DFT-r2SCAN gives HfZrSi3Ge (space group Cm, #8) a volume of 16.8 Å³ per atom.
PET-MAD-S 1.6+D3(BJ) (machine-learned potential) predicts that AsSbSeTe2 (space group Cm) (remark: without LO-TO splitting) has a top optical phonon of 207 cm⁻¹.
DFT-PBE predicts that LiAgAl2Si2 (space group P-3m1, #164) has a density of 3.494 g/cm³, a mean distance to the nearest neighbour of 2.606 Å, a lattice constant a of 4.209 Å, a lattice constant c of 6.967 Å and a mean distance from the Al site to its 3 nearest neighbours of 2.484 Å.
DFT-PBEsol gives LiSc2Pt (space group Fm-3m) a density of states within about 0.2 eV of the Fermi level of 0.719 states/eV per atom and a mean Fermi velocity of 2.328 10⁵ m/s.